DFT results

PBEsol run on vanadium trialuminide (Al₃V) (I4/mmm, no. 139), chemical (antisite) disorder, D022 structure, long-range order parameter 0.75, where 1 is ordered and 0 random finished: minimum V–V nearest-neighbor distance = 2.44 angstrom, shortest V–Al distance = 2.57 angstrom, minimum Al–Al nearest-neighbor distance = 2.59 angstrom